DFT results

Task: estimate the LAK on r2SCAN geometries result for an O atom (bonded to 1 In, 1 Ga and 1 Zn at 1.84 to 2.07 Å) in amorphous mixed oxide of indium, gallium and zinc in the atomic proportions 1:2:1 (pristine, quenched model 2) (remark: such values missed their lab check; a learned potential made the glass).
Answer: ¹⁷O C_Q 4.46 MHz

Task: estimate the r2SCAN result for an O atom (bonded to 1 In, 1 Ga and 1 Zn; to 2 In, 1 Ga and 1 Zn without the defect; 2.91 Å from the defect) at interstitial H (charge -1; as H on metal; nearest metals Ga at 1.6 Å, Ga at 2.5 Å, In at 2.7 Å, Ga at 3.2 Å and Ga at 3.8 Å) in underdense amorphous InGaZnO4 of density 5.24 g/cm³ (remark: such values missed their lab check; a learned potential made the glass; usually not the lowest form at this charge).
Answer: ¹⁷O C_Q -3.21 MHz and η (EFG) 0.58

Q: What does r2SCAN give for an O atom (neighbours In at 2.11 Å (which has 4 O), In at 2.16 Å (6 O), In at 2.17 Å (5 O), In at 2.33 Å (6 O); 2.71 Å from the defect) at interstitial H (charge -1; as H on metal; nearest metals In at 1.8 Å, In at 2.1 Å, In at 2.7 Å, Zn at 3.1 Å and Zn at 3.4 Å) in amorphous In-Zn-O with In:Zn = 2:1 (remark: such values missed their lab check; a learned potential made the glass; usually not the lowest form at this charge)?
A: The ¹⁷O C_Q is 2.15 MHz and the η (EFG) is 0.44.

Q: What does LAK on r2SCAN geometries give for an O atom (bonded to 1 In, 1 Ga and 1 Zn at 1.89 to 2.10 Å) in amorphous mixed oxide of indium, gallium and zinc in the atomic proportions 2:1:2 (pristine, quenched model 2) (remark: such values missed their lab check; a learned potential made the glass)?
A: The ¹⁷O C_Q is 5.25 MHz.

Task: estimate the HSE06 on r2SCAN geometries result for an O atom (bonded to 2 In, 1 Ga and 1 Zn; 3.06 Å from the defect) at an O vacancy (charge +2; the missing O was bonded to 1 In, 1 Ga and 2 Zn; nearest metals Zn at 2.1 Å, Zn at 2.1 Å, In at 2.4 Å, Ga at 2.6 Å and In at 3.0 Å) in amorphous mixed oxide of indium, gallium and zinc in the atomic proportions 2:1:3 (remark: such values missed their lab check; a learned potential made the glass).
Answer: ¹⁷O C_Q 3.15 MHz

Task: estimate the LAK on r2SCAN geometries result for an O atom (bonded to 1 In, 1 Ga and 1 Zn; 3.54 Å from the defect) at an O vacancy holding one H (charge +1; as H on metal; the missing O was bonded to 1 In, 1 Ga and 1 Zn; nearest metals Ga at 2.0 Å, Zn at 2.0 Å, In at 2.2 Å, In at 3.2 Å and In at 3.3 Å) in amorphous mixed oxide of indium, gallium and zinc in the atomic proportions 4:2:3 (remark: such values missed their lab check; a learned potential made the glass; includes a lasting rearrangement of the glass).
Answer: ¹⁷O C_Q 4.87 MHz

Q: What does r2SCAN give for an O atom (bonded to 2 In and 2 Zn; 2.82 Å from the defect) at interstitial H (charge -1; as H on metal; nearest metals Zn at 1.7 Å, In at 2.0 Å, In at 2.8 Å, In at 3.0 Å and Zn at 3.1 Å) in amorphous In-Ga-Zn oxide (In:Ga:Zn = 5:1:6) (remark: such values missed their lab check; a learned potential made the glass; usually not the lowest form at this charge)?
A: The ¹⁷O C_Q is 2.50 MHz and the η (EFG) is 0.88.

Task: estimate the LAK on r2SCAN geometries result for an O atom (bonded to 3 Ga at 1.87 to 2.04 Å) in amorphous mixed oxide of indium, gallium and zinc in the atomic proportions 1:3:2 (pristine, quenched model 2) (remark: such values missed their lab check; a learned potential made the glass).
Answer: ¹⁷O C_Q 4.34 MHz